compound  space group  case  method  refractive index at 532 nm including spin-orbit coupling (for photon energies below the direct gap)  birefringence Δn at 532 nm for a photon energy below the direct gap with spin-orbit coupling included
SnClF  Pnma  gap: HSE06, wavelength: 532, thickness: 500  PBE with spin-orbit coupling, by independent particles and with the shift to HSE06's gap, at 532 nm  2.13  0.121